Q: What does r2SCAN+rVV10 give for the reaction PH3(g) → PH2* + H* (dissociative adsorption; PH2 goes to the Al adatom and H to the N rest atom) at an adatom and the nearest rest atom (bare Al and bare N) on clean AlN(0001̄)-(2×2) with Al adatoms (slab model with a 1.00 nm² lateral cell) (remark: not checked against measurements)?
A: The adsorption energy before reaction (negative if bound) is -1.18 eV and the reaction energy (from the separated reactants to the product) is -3.02 eV.